{"formula": "diamond-cubic Ge", "sg": "Fd-3m", "case": "C on Ge's site next to a vacancy of Ge, at the measured lattice, charge -3, spin 1/2, about Cs symmetry, nucleus: Ge with 4 Ge at 2.45 to 2.46 Å, 5.81 Å from the atom with the most spin", "xc": "r²SCAN on HSE06 geometries", "remark": "the isotropic part lacks core polarization", "isotropic component of the germanium-73 hyperfine tensor [MHz]": -2.21, "⁷³Ge axial hyperfine parameter b (defined by A∥ = a + 2b) [MHz]": -0.76}